Ge₃Sn (P3m1)
functional: SCAN
D(E) averaged from about 0.2 eV below to about 0.2 eV above EF: 0.163 states/eV per atom

Cd₂AlNO₂ (Cmc2₁)
functional: r²SCAN
minimum optical phonon frequency ω_min at the Γ point (imaginary modes negative): 72.61 cm^-1